First-principles data

Within rev-vdW-DF2, the band of the O-H stretch of hydrogen-bonded OH bonded to Ru and Si (one mode per cell) at the reacting site after the step O-Ru(C5H5)(CO)2* + H2O → O-Ru(OH)(CO)2* + CpH (earlier: RuCpEt(CO)2 binds at O-H and loses Et as C2H6) on low-cristobalite SiO2(101) (single-silanol coverage: 4.9 nm⁻²) (cell area 1.6 nm²) (remark: the product may have lower forms) is found to have an average length of the stretching bonds of 0.986 Å.